| Crystal | Space group | Case | Method | Result |
|---|---|---|---|---|
| rhombohedral B9C2N9 | No. 160 | - | PBEsol | formation energy -1.2 eV per atom |
| tetragonal ReRu2Al3Ge2 | No. 123 | - | r2SCAN | mass density 9.19 g/cm³; decomposition energy (negative if stable) 20 meV/atom; E_coh 5.31 eV per atom; N(EF) 0.08 per eV per atom |
| cubic ThMgNi4 | No. 216 | - | r2SCAN | spectral width of the hyperbolic region 0.00 eV; chroma C* 8; CIE L* 78; CIELAB a* -2; CIELAB b* 7; lowest plasma energy ħω_p over all polarisations 1.97 eV |
| GaAlSi4As2 | P63mc | - | r²SCAN+rVV10 | mass density 3.49 g/cm³; decomposition energy (negative if stable) 44 meV/atom; E_coh 4.24 eV per atom |
| hexagonal KNbS2 | No. 194 | - | G0W0 from r²SCAN | n-type Fermi surface complexity factor Nv*K* from G0W0 10.3; me* (G0W0, lightest direction) 0.34 m_e; me* (G0W0, heaviest direction) 16.42 m_e; assured electron Fermi-surface complexity factor Nv*K* at the G₀W₀ level 10.1; assured conduction-band density of states effective mass in the G0W0 approximation 2.34 m_e |
| HoNiC2 | Amm2 | - | phonons alone in PBEsol, at 300 K | electronic mean free path ℓ at T = 300 K 4.1 nm |
| monoclinic Zn3Be2Te5 (30-1) surface | No. 5 | - | r2SCAN | surface formation energy 0.4 J/m² |
| MgAl3 | Pm-3m | (110) surface | r2SCAN | vacuum work function 3.9 eV |